Calculated properties

[DFT-r2SCAN] A15 V3Au, (110) in-plane biaxial strain of +0.8%: lowest optical phonon frequency at Γ (imaginary shown as negative) = 81.60 cm-1
[DFT-PBEsol] vacancy-ordered double perovskite Cs2ZrBr6: lowest optical phonon frequency at Γ (imaginary shown as negative) = 28.43 cm-1, mean high-frequency relative permittivity = 3.638, directionally averaged long-wavelength refractive index = 1.907, refractive index difference ne − no = 0.000
[DFT (LDA)] Rb2MgI3Cl in Immm: computed E_gap = 2.94 eV
[PET-OMat-S (machine-learned potential)] SnSi3 in P-3m1, under 4.5 GPa: V/N = 22.6 Å3/atom
[DFT-PBEsol] ScBr2I in Cmcm (remark: without LO-TO splitting): highest-frequency Γ mode without LO–TO splitting = 281 cm-1
[DFT (LDA)] CdZn3S3Se in R3m (remark: doubtful: it includes the strain energy of another functional's geometry): E_f = -0.77 eV per atom
[SevenNet-l3i5 (machine-learned potential)] Ga3Al2Bi3Sb2 in C2, (001) in-plane biaxial strain of +2.4%: strain energy = 6.067 meV per atom, mean in-plane stress σ∥ (positive = tensile) = 1.259 GPa
[DFT-r2SCAN] Ba2Mg2SeS3 in Pmm2: static dielectric constant κ = 13.1
[PET-OMat-S (machine-learned potential)] Nb6Pt3Cu2Ni in C2/m: transverse sound velocity vt of the polycrystalline aggregate = 2.579 km/s, Debye temperature (elastic) = 343.0 K
[MACE-MPA-0 (machine-learned potential)] VCu5 in Cmmm (remark: not the ground state; without LO-TO splitting): highest-frequency Γ mode without LO–TO splitting = 223 cm-1
[DFT-r2SCAN] CsPbTlCl6 in P312: electron effective mass = 1.92 m_e
[DFT-r2SCAN] FrFeF6 in R-3m, cell parameters taken from FrRuF6 (remark: without LO-TO splitting): highest-frequency Γ mode without LO–TO splitting = 677 cm-1
[rVV10] Sn4S5O in Cm (remark: doubtful: the cell and its end members may not have kept one structure): mixing enthalpy with respect to C2/m Sn2O3 and C2/m Sn2S3 = 43.80 meV per atom
[DFT-PBEsol] SnGe in F-43m: V/N = 28.6 Å3/atom
[DFT (LDA)] PbNbO3 in Pm-3m (remark: without LO-TO splitting): highest-frequency Γ mode without LO–TO splitting = 592 cm-1
[DFT-r2SCAN] ScZrAu6 in P4/mmm: E_f = -0.38 eV per atom
[BLYP] Ba2GeTe2F2 in P-4m2 (remark: without LO-TO splitting): highest-frequency Γ mode without LO–TO splitting = 234 cm-1
[r2SCAN+D4] Li2AgBiS4 in I-42m: orientationally averaged effective hole mass (harmonic average) = 0.777 m_e
[DFT-PBEsol] AuAlS2 in P2/c, +1.5% uniaxial strain along [001] (remark: without LO-TO splitting): highest-frequency Γ mode without LO–TO splitting = 438 cm-1
[PET-OMat-S (machine-learned potential)] CrPdNi4 in F-43m (remark: not the ground state): V/N = 12.0 Å3/atom
[DFT-HSE06] CsRb3Se2 in P-4m2: computed E_gap = 2.56 eV
[PET-OMat-S (machine-learned potential)] HfTi2Fe6Sn3 in Immm: bulk modulus B = 176 GPa
[DFT-HSE06] RhGaS in Pmn21, +1% [010] uniaxial strain: lowest optical phonon frequency at Γ (imaginary shown as negative) = 85.57 cm-1
[DFT-r2SCAN] Sr4SSe3 in P4/mmm: lowest optical phonon frequency at Γ (imaginary shown as negative) = 52.26 cm-1, average lattice thermal conductivity at 300 K = 9.119 W/mK, phonon thermal conductivity κph in the plane normal to c at 300 K = 9.953 W/mK, lattice contribution to the c-axis thermal conductivity at 300 K = 7.450 W/mK, κl,avg (300 K, no isotope scattering) = 9.414 W/mK